Calculated properties

Mg substituting for Ag in Ag (Fm-3m) (1 in 27) was studied in GGA-PBEsol (remark: doubtful), where its N(E) within ~0.4 eV of EF equals 0.304 states/eV per atom.
orthorhombic nickel monogermanide was studied in revPBE, where its N(E) within ~0.4 eV of EF equals 0.334 states/eV per atom.
A neutral Va(Si) center (site 4 of 5) in Si5C (#187) (supercell of 36 atoms) was studied in r²SCAN, where its N(E) within ~0.4 eV of EF equals 0.176 states/eV per atom.
Hf2ZrNi3Al3 (#38) was studied in GGA-PBE, where its N(E) within ~0.4 eV of EF equals 0.490 states/eV per atom.
ZrTi3Nb2N6 (#123) was studied in SCAN, where its N(E) within ~0.4 eV of EF equals 0.425 states/eV per atom.
Within GGA-PBE, a Sn(Co) center in Co4AlSiO8 (#119) (on 1 of 8 sublattice sites) is found to have a N(E) within ~0.4 eV of EF of 0.435 states/eV per atom, a near-EF spin polarization of -98.31 %, a M_tot per cell of 21 Bohr magnetons and a largest local magnetic moment (spin contribution) of 2.549 Bohr magnetons.
C substituting for N in HfTiN2 (P-3m1) (5.56% C) was studied in optB88-vdW, where its N(E) within ~0.4 eV of EF equals 0.381 states/eV per atom.
wolfram was studied in LDA (VWN), where its N(E) within ~0.4 eV of EF equals 0.504 states/eV per atom.
A neutral P(Mo) center (site 2 of 2) in molybdenum monophosphide (#194) (supercell of 32 atoms) was studied in LDA, where its N(E) within ~0.4 eV of EF equals 0.427 states/eV per atom.
A neutral Va(Nb) center (next to 6 Se) in NbSSe (#187) (supercell of 24 atoms) was studied in LDA (remark: doubtful), where its N(E) within ~0.4 eV of EF equals 0.588 states/eV per atom.
Ti5CN4 (#166) was studied in GGA-PBE, where its N(E) within ~0.4 eV of EF equals 0.377 states/eV per atom.
Within GFN1-xTB (tight binding), NbW3S4Se4 (Pm) is found to have a N(E) within ~0.4 eV of EF of 0.331 states/eV per atom.
A neutral Va(Cu) center in Ba2CuO2Se (#123) (supercell of 24 atoms) was studied in GGA-PBE (remark: doubtful), where its N(E) within ~0.4 eV of EF equals 0.346 states/eV per atom.
Ru substituting for Co in Co2HfSi2 (I4/mmm) (1 in 10) was studied in LDA, where its N(E) within ~0.4 eV of EF equals 0.540 states/eV per atom.
Within GGA-PBE, an Al(Si) center (next to 6 Ni, 1 Pt and 6 Si) in PtNi3Si4 (#146) (dopant: Al, 6.25%) is found to have a N(E) within ~0.4 eV of EF of 0.385 states/eV per atom.
Within GGA-PBEsol, In substituting for Ge in ThGeSe (I4/mmm) (1 in 10) (remark: doubtful) is found to have a N(E) within ~0.4 eV of EF of 0.300 states/eV per atom.
antifluorite diberyllium boride was studied in r²SCAN, where its N(E) within ~0.4 eV of EF equals 0.234 states/eV per atom.
Within vdW-DF-cx, Bi substituting for W in Ta2WMo2C5 (P3m1) (1 in 4) is found to have a N(E) within ~0.4 eV of EF of 0.400 states/eV per atom.
Within PW91, MgVPBr (#123) (remark: doubtful) is found to have a N(E) within ~0.4 eV of EF of 0.634 states/eV per atom.
Within LDA, Au2Ag (#164) (remark: doubtful) is found to have a N(E) within ~0.4 eV of EF of 0.329 states/eV per atom.
Within LDA, a sheet of FeSe (remark: doubtful) is found to have a N(E) within ~0.4 eV of EF of 0.774 states/eV per atom.
Ta substituting for Ti in Ti4NbRu5 (P4/m) (1 in 12) was studied in GGA-PBE, where its N(E) within ~0.4 eV of EF equals 0.511 states/eV per atom.
Within LAK, a Sb(Si) center in LaRu2Si2 (#139) (dopant: Sb, 25%) is found to have a N(E) within ~0.4 eV of EF of 0.445 states/eV per atom.
Within AM05, a Ru(Cr) center (site 2 of 4) in HfTaCr4N6 (#156) (dopant: Ru, 25%) (remark: not the ground state) is found to have a N(E) within ~0.4 eV of EF of 0.653 states/eV per atom, a near-EF spin polarization of 16.28 %, a M_tot per cell of 5.749 Bohr magnetons and a largest local magnetic moment (spin contribution) of 1.956 Bohr magnetons.
Within GGA-PBEsol, a N(O) center (site 1 of 4) in BeCu3O4 (#156) (dopant: N, 25%) is found to have a N(E) within ~0.4 eV of EF of 0.608 states/eV per atom.
Within GGA-PBEsol, a neutral Ge(i) center in SnGe3 (#115) (supercell of 32 atoms) is found to have a N(E) within ~0.4 eV of EF of 0.259 states/eV per atom.
An Al(Si) center (site 6 of 7) in W3MoGeSi7 (#6) (dopant: Al, 7.14%) was studied in r²SCAN, where its N(E) within ~0.4 eV of EF equals 0.206 states/eV per atom.
A neutral Ta(W) center (site 1 of 3) in TaW3Se8 (#25) (supercell of 24 atoms) was studied in PBE+D3(BJ) (remark: doubtful), where its N(E) within ~0.4 eV of EF equals 0.307 states/eV per atom.
Ga5PN2As2 (#8) was studied in RPBE, where its N(E) within ~0.4 eV of EF equals 0.086 states/eV per atom.
A C(N) center in rock-salt indium mononitride (#225) (on 1 of 16 sublattice sites) was studied in GGA-PBEsol (remark: doubtful: the average over energy may be far from the value at the Fermi level itself, and can even change the other way), where its N(E) within ~0.4 eV of EF equals 0.266 states/eV per atom.
A neutral Si vacancy (next to 3 Si and 1 Sn) in SnSi3 (R-3m) (32-atom cell) was studied in LDA (remark: doubtful: a label or description may not fit the structure that was computed), where its N(E) within ~0.4 eV of EF equals 0.166 states/eV per atom.
VTaMoNbO8 (Cmm2) was studied in WC (remark: doubtful), where its N(E) within ~0.4 eV of EF equals 0.498 states/eV per atom and its near-EF spin polarization equals 60.50 %.